{"formula": "InBP2", "sg": "R3m", "case": "at 6 GPa", "xc": "PBEsol", "change in volume [%]": -6.898}
{"formula": "titanium bismuth scandium oxide (TiBiSc2O6)", "sg": "R32", "case": "P = 4 GPa", "xc": "PBE", "change in volume [%]": -3.193}
{"formula": "scandium indium nitride (Sc3InN4)", "sg": "R-3m", "case": "P = 20 GPa", "xc": "PBEsol", "change in volume [%]": -7.864}
{"formula": "wurtzite MgTe", "sg": "P63mc", "case": "at 3 GPa", "xc": "PBE", "change in volume [%]": -7.284}
{"formula": "AuAgO8Br2", "sg": "R3m", "case": "at 1.5 GPa", "xc": "PBE+D3(BJ)", "change in volume [%]": -14.76}
{"formula": "gallium aluminum arsenide (Ga3AlAs4)", "sg": "P3m1", "case": "P = 3 GPa", "xc": "PBE", "change in volume [%]": -4.168}
{"formula": "lithium copper aluminum arsenide (Li2CuAlAs2)", "sg": "R3m", "case": "P = 5 GPa", "xc": "PBEsol", "change in volume [%]": -6.636}
{"formula": "titanium tantalum niobium nitride (TiTaNb2N4)", "sg": "P4/mmm", "case": "P = 4.5 GPa", "xc": "PBEsol", "change in volume [%]": -1.314}
{"formula": "ditantalum pentoxide", "sg": "Pmmn", "case": "P = 12 GPa", "xc": "PBE", "change in volume [%]": -5.017}
{"formula": "Ta2Nb5VN8", "sg": "P3m1", "case": "at 6 GPa", "xc": "r2SCAN", "change in volume [%]": -2.397}
{"formula": "barium strontium zirconium oxide (BaSrZr2O6)", "sg": "P4/mmm", "case": "P = 4.5 GPa", "xc": "r2SCAN", "change in volume [%]": -2.545}
{"formula": "cadmium gallium oxide (Cd2Ga2O5)", "sg": "P-3m1", "case": "P = 4 GPa", "xc": "rev-vdW-DF2", "change in volume [%]": -4.192}
{"formula": "FeCo2 intermetallic", "sg": "P-6m2", "case": "P = 4 GPa", "xc": "PBEsol", "remark": "doubtful: the cells may be in different spin or electronic states, so their differences needn't come from the stated change", "change in volume [%]": -4.025}
{"formula": "bismuth arsenide (Bi3As5)", "sg": "R3m", "case": "P = 1 GPa", "xc": "PBEsol", "change in volume [%]": -1.960}
{"formula": "Bh CoPt", "sg": "P-6m2", "case": "P = 6 GPa", "xc": "PBEsol", "change in volume [%]": -2.210}
{"formula": "Ga3Al intermetallic", "sg": "I4/mmm", "case": "P = 8 GPa", "xc": "PBE", "change in volume [%]": -10.36}
{"formula": "tungsten molybdenum oxide (WMoO6)", "sg": "P21/m", "case": "P = 12 GPa", "xc": "PBE", "change in volume [%]": -8.008}
{"formula": "magnesium zinc oxide (Mg5ZnO6)", "sg": "P31m", "case": "P = 5 GPa", "xc": "PBEsol", "change in volume [%]": -3.909}
{"formula": "Al1 As1 In2 P2", "sg": "P3m1", "case": "P = 6 GPa", "xc": "r2SCAN", "change in volume [%]": -7.014}
{"formula": "samarium titanium aluminum oxide (Sm2TiAlO6)", "sg": "P4/mmm", "case": "P = 1.5 GPa", "xc": "PBE", "change in volume [%]": -0.811}
{"formula": "Cl1 Ga2 Sb1", "sg": "P-6m2", "case": "P = 2 GPa", "xc": "rev-vdW-DF2", "change in volume [%]": -10.99}
{"formula": "lithium lead silicide (Li2PbSi)", "sg": "P63/mmc", "case": "P = 2 GPa", "xc": "PBEsol", "change in volume [%]": -5.653}
{"formula": "tantalum vanadium selenide (TaVSe5)", "sg": "I4mm", "case": "P = 0.5 GPa", "xc": "PBEsol", "change in volume [%]": -1.098}
{"formula": "Al2NP", "sg": "P3m1", "case": "at 4.5 GPa", "xc": "LDA", "change in volume [%]": -3.429}